Computed values

Compound  Symmetry  System  Method  Remark  Result
tetragonal CaY$_{2}$Pd  P4/mmm  -  TM  -  density of states within about 0.2 eV of the Fermi level 1.064 states/eV per atom
tetragonal Pt$_{2}$ZnGa$_{2}$  P4/mbm  -  r2SCAN+SOC  -  density of states within about 0.2 eV of the Fermi level 0.186 states/eV per atom
orthorhombic Ti$_{6}$TeSe$_{5}$  Cmm2  -  r2SCAN+D3(BJ)  -  density of states within about 0.4 eV of the Fermi level 0.650 states/eV per atom; energy of mixing from TiTe and TiSe in the P4/nmm structure 8.710 meV/atom
SnSi5  P3m1  As substituting for Si (site 5 of 10), 1 in 30  N12-SX  -  density of states within about 0.4 eV of the Fermi level 0.103 states/eV per atom
tetragonal ZnTa$_{2}$N$_{4}$  I4$_{1}$/amd  Cu replacing Zn, sublattice concentration 1/4  r2SCAN+D3(BJ)-ATM  doubtful: the moment doesn't fit the electron count, so bands are partly filled on this k-mesh  net spin moment of the cell 0.875 μB; largest spin moment on one atom 0.414 μB
tetragonal Mg$_{5}$Rh$_{4}$Pt(110) surface  P4/mmm  4.4 Å slab  DFT-PBEsol  -  surface energy 1.57 J/m²
NiC4N6  P42/mnm  Ga substituting for Ni, 1 in 4  r2SCAN+rVV10  -  substitution energy 0.33 eV
SrCaSb  I4/mmm  (100) surface, 7.2 Å film  DFT-HSE06  doubtful: a missing or small moment may come from starting with too little spin, or none  theoretical band gap 0.00 eV